Q: What does r2SCAN+rVV10 give for a short-circuited Mo(110)/HfO₂(001)/Mo(110) capacitor with a polar Pca2_1 film (8 cation planes thick, bcc Mo strained to fit the film, abrupt single-domain model, polarization counted from cubic fluorite, with 1/2 H added for each outermost cation at its top interface) (remark: not checked against measurements)?
A: The difference between the polarities in the two interfaces' mean electron barrier (polarized up minus down) is 0.00 eV, the energy difference between the polarities (polarized up minus down) is -0.14 J/m² and the voltage on the top electrode that makes both polarities equally stable (to first order) is 0.11 V.